Computed values

Ti3Pb (space group P6_3/mmc, No. 194) by r²SCAN+rVV10 → density of states within about 0.2 eV of the Fermi energy 1.109 states/eV per atom
Cd2ZnS2Se (space group Imm2, No. 44) by DFT (PBEsol) → calculated band-gap energy 1.0 eV